DFT results

r2SCAN+rVV10 gives H2 adsorbed on a full inhibitor layer of butyltrihydroxysilane (bound by Si(nBu)(OH)3 + H* → SiC4H11O2* + H2O; 2.8 per nm²) on OH-terminated amorphous SiO$_{2}$ (4.1 OH nm⁻²) (supercell area of 1.45 nm²) (remark: this method missed its lab check on layers' densities and losses; one patch of a glass that a learned potential made; the slab has a lower form) a molecular adsorption energy (negative if bound) of -0.07 eV.

r2SCAN+rVV10 predicts that (1,3-cyclohexadiene)(p-cymene)ruthenium adsorbed on a full inhibitor layer of bis(dimethylamino)dimethylsilane (bound by SiMe2(NMe2)2 → SiC4H12N* + C2H6N*; 1.1 per nm²) on TiN(100) (clean surface) (supercell area of 1.78 nm²) (remark: not checked against measurements) has a molecular adsorption energy (negative if bound) of -0.84 eV.

optB88-vdW//r2SCAN+rVV10 gives HfCl4 adsorbed on a full inhibitor layer of 1,2,4-triazole (bound by triazole + OH* → C2H2N3* + H2O; 4.2 per nm²), less one molecule per cell, on OH-terminated amorphous HfO$_{2}$ (6.7 OH nm⁻²) (supercell area of 1.19 nm²) (remark: not checked against measurements; one patch of a glass that a learned potential made; the adsorbed precursor has a lower state, perhaps behind a barrier) a molecular adsorption energy (negative if bound) of -1.43 eV.

r2SCAN+rVV10 predicts that TiBr4 adsorbed on a full inhibitor layer of aniline (bound by aniline → C6H6N* + ½ H2; 5.4 per nm²) on bare Cu(111) (1.48 nm² cell) (remark: not checked against measurements) has a molecular adsorption energy (negative if bound) of -0.41 eV.